compound, space group, theory, Sn 5p electron count per atom (filled states), Sn 5p-band center vs. EF (occupied states) [eV]
YMg2Rh4Sn, R-3m, DFT (r2SCAN), 2.9, -3.92